low-density amorphous structure of InGaZnO4 at 4.75 grams per cubic centimetre, Ga atom (bonded to 4 O; 3.57 Å from the defect) at interstitial H (charge +1; as a hydroxyl; nearest metals Zn at 2.6 Å, In at 2.6 Å, In at 2.7 Å, Ga at 3.3 Å and Ga at 3.6 Å) / r²SCAN (remark: such values missed their lab check; a learned potential made the glass; includes a lasting rearrangement of the glass; the sign means little, as η is near 1) / ⁷¹Ga quadrupolar coupling constant C_Q 4.2 MHz / asymmetry parameter η of the electric field gradient tensor 0.99